Simulation summary

| Formula | System | Theory | Remark | Quadrupole coupling C_Q of ⁶⁷Zn [MHz] | Field-gradient asymmetry η |
|---|---|---|---|---|---|
| amorphous Ga-Zn oxide (Ga:Zn = 1:5) | Zn atom (bonded to 4 O; 3.82 Å from the defect) at an O vacancy holding one H (charge +1; as H on metal; the missing O was bonded to 1 Ga and 2 Zn; nearest metals Ga at 1.7 Å, Zn at 1.9 Å, Zn at 2.1 Å, Ga at 3.2 Å and Zn at 3.2 Å) | r²SCAN | such values missed their lab check; a learned potential made the glass; the sign means little, as η is near 1 | 24.9 | 0.93 |
| amorphous Ga-Zn mixed oxide with a molar Ga-to-Zn ratio of 1:2 | Zn atom (with a share of the trapped electrons; neighbours O at 1.94 and 1.94 Å; nearest metal Ga at 2.47 Å; 1.29 Å from the defect) at an O vacancy (charge 0; the missing O was bonded to 1 Ga and 2 Zn; nearest metals Zn at 1.3 Å, Ga at 1.6 Å, Zn at 2.2 Å, Zn at 3.4 Å and Ga at 3.4 Å) | LAK on r2SCAN geometries | such values missed their lab check; a learned potential made the glass | 42.5 | 0.35 |
| amorphous InGaZnO_x (In/Ga/Zn molar ratio 2/1/3) | Zn atom (bonded to 4 O at 1.93 to 2.01 Å), no defects, quench #7 | r²SCAN | such values missed their lab check; a learned potential made the glass | -16.9 | 0.55 |